DFT results

Ir-Rh-Ni-Al compound IrRh<sub>2</sub>NiAl<sub>4</sub> [Pmm2]; r2SCAN (remark: doubtful: it includes the strain energy of another functional's geometry); ΔH<sub>f</sub> -1.00 eV atom⁻¹
sodium scandium bismuth phosphide NaScBi<sub>2</sub>P<sub>2</sub> [Pm]; PBE; density 5.901 g cm⁻³; average distance from each atom to its closest neighbor 2.886 Å; a 3.887 Å; b 3.688 Å; unit cell dimension c 10.91 Å; ∠(a, c) of the conventional cell 99.63 deg
magnesium tin sulfide MgSnS<sub>2</sub>, nanosheet, uniaxially strained by +4% along a shortest lattice vector; HSE06@PBE (remark: doubtful); ionization energy 6.61 eV
beta-Si<sub>3</sub>N<sub>4</sub> [P6<sub>3</sub>/m], ε = +2.25% along [0001], all other strain components zero; PET-OMAD-S+D3(BJ) (machine-learned potential); E<sub>strained</sub> − E<sub>unstrained</sub> 8.150 meV/atom; stress along the uniaxial loading direction (positive for tension) 10.86 GPa